* H3O⁺-assisted cleavage of the Si–N bond by HF in water for the Si(NH2)3-N(CH3)SiH3 cluster model of SiCN, 3 extra explicit H2O, [preassociated etchant] = 1 M, associative mechanism: ωB97M-V/SMD//B3LYP-D4 (remark: this method missed its lab check; in ωB97M-V/SMD it lies below a neighboring minimum, so is no barrier from that side) Gibbs energy of the fourth transition state relative to the separated reactants (H transfer, 25 °C) -124.4 kJ/mol
* gas-phase reaction [BCl2(OtBu)]2 → 2 BCl2(OtBu): CCSD(T)//PBE0-D3(BJ) (remark: not checked against measurements) dissociation enthalpy at 298 K 49.4 kJ/mol
* AlH(CH3)2_ad → AlH(CH3)_ad + CH3_ad on Ru-precovered RuAl(100) (Al-term., 22.3 Ru_ad/nm²), supercell area of 1.07 nm²: RPBE//rev-vdW-DF2 (remark: the barrier may be far too high, as the path may not begin at the reactant's lowest pose; the program warned about an electronic state; the layer is metastable; further bonds break past the saddle) energy of the transition state relative to the gas-phase reactant -2.58 eV, energy of the transition state less that on the clean surface, both relative to the gas -1.99 eV
* pristine Co(0001), ordered monolayer of the alkyne C10H18 (R-C≡CH → RCC* + ½ H2, R = octyl), coverage 5.44 molecules nm⁻², 2 per surface cell: rev-vdW-DF2 (remark: this kind of calculation missed its lab check; such changes were mostly too negative) change in work function on coating -1.47 eV
* non-crystalline SiBCN with 8 atom % H (represented by Si28B24N54C8H10), reaction B-C + HF → B-F + H-C of one molecule with one B-C bond, one bond picked for low TS energy, r = 1.59 Å, attacked B coordination: 2 N + 1 C, leaving C coordination: 3 B + 1 Si (99°, 116°, 126° to the bond): r2SCAN+rVV10 (remark: the glass is a bond-switching model; this glass's gap and easiest reactions may be those of defects) zero-point correction to the energy of the molecule beside the bond before it reacts (relative to the free gas and the empty glass) 0.06 eV, zero-point correction to the transition-state energy (relative to the free gas and the empty glass) -0.05 eV, zero-point correction to the reaction energy (from the free gas and the empty glass) 0.15 eV
* isolated slab of 6 cation layers cut parallel to the (001) plane of β-Ga2O3 (space group C2/m), planes indexed in a 12.2 Å × 3.0 Å × 5.8 Å cell, no surface passivation, after in-plane cell relaxation, using pre-relaxation areas: r2SCAN+rVV10 (remark: not checked against measurements) mean bond length in cation layer 1 (counted from the surface, mean of both faces) 1.921 Å, mean bond length in cation layer 2 (counted from the surface, mean of both faces) 1.918 Å, mean bond length in cation layer 3 (counted from the surface, mean of both faces) 1.923 Å
* perovskite SrTiO3 with 1 Hf for Ti in 4 formula units, (110) film clamped to the lattice of SrRuO3, space group P1: HSE06 on r2SCAN+rVV10 geometries (remark: not checked against measurements; for one orientation of the dopants) calculated band gap 3.79 eV
* amorphous In-Ga oxide (In:Ga = 1:1), In atom (bonded to 5 O and 1 H; to 6 O without the defect; 1.97 Å from the defect) at an O vacancy holding two H (charge 0; as two H on metals; the missing O was bonded to 1 In and 2 Ga; nearest metals Ga at 1.8 Å, In at 2.1 Å, Ga at 2.9 Å, Ga at 3.0 Å and Ga at 3.3 Å): r2SCAN meta-GGA (remark: such values missed their lab check, which had only other elements; a learned potential made the glass; includes a lasting rearrangement of the glass; the sign means little, as η is near 1) quadrupole coupling C_Q of ¹¹⁵In -206 MHz, field-gradient asymmetry η 0.98